crystal, symmetry, functional, result
Zr6CoS2, Pnnm, r2SCAN, mean net atomic charge of Zr from Bader analysis 0.89 e; mean net atomic charge of Co from Bader analysis -2.12 e; mean net atomic charge of S from Bader analysis -1.61 e
Mn4Ir2GaSi, P-4m2, r2SCAN, imaginary part of the interband dielectric function at 0.5 eV 20; imaginary part of the interband dielectric function at 0.75 eV 28; imaginary part of the interband dielectric function at 1 eV 22; imaginary part of the interband dielectric function at 1.25 eV 27; imaginary part of the interband dielectric function at 1.5 eV 28; imaginary part of the interband dielectric function at 2 eV 20